Calculated properties

NiCoVSi3 (R3m, #160) was studied in MN15, where its calculated smallest direct gap equals 2.785 eV and its median energy of the optical transitions equals 4.725 eV. C2Cl4N3P (Cmcm, #63) (at 0.5 GPa) was studied in DD-RSH-CAM, where its calculated band gap equals 7.1 eV. In4TeSe2S (P3m1, #156) was studied in PBEsol+D3(BJ) (remark: doubtful: the gap is so narrow that the bands may be inverted), where its hole mass (harmonic mean over directions) equals 0.172 m_e. Mo2NbTa (Pmmm, #47) (-2% biaxial strain in the (010) plane) was studied in DFT (r2SCAN), where its density of states within about 0.2 eV of the Fermi level equals 0.657 states/eV per atom, its mean Fermi velocity equals 6.976 10⁵ m/s, its energy relative to the unstrained cell equals 12.73 meV/atom and its mean in-plane stress, positive in tension equals -6.323 GPa. Within rev-vdW-DF2, HfAg2Br5I (I4mm, #107) is found to have a formation energy of -0.9 eV per atom. ZrCu2Cs2Te4 (C222, #21) (-1.5% biaxial strain in the (001) plane) was studied in WC, where its energy relative to the unstrained cell equals 2.626 meV/atom and its mean in-plane stress, positive in tension equals -0.940 GPa. C10H6Tl2F4N4 (C2/m, #12) was studied in rVV10, where its calculated smallest direct gap equals 1.333 eV. Sn6AgPd (R-3, #148) was studied in PET-OMat-S (machine-learned potential), where its shear modulus (Hill average) equals 13.41 GPa, its Young's modulus (Hill average) equals 37.06 GPa, its elastic constant C11 equals 76.69 GPa, its elastic constant C12 equals 54.35 GPa, its elastic constant C13 equals 34.43 GPa and its elastic constant C33 equals 74.74 GPa.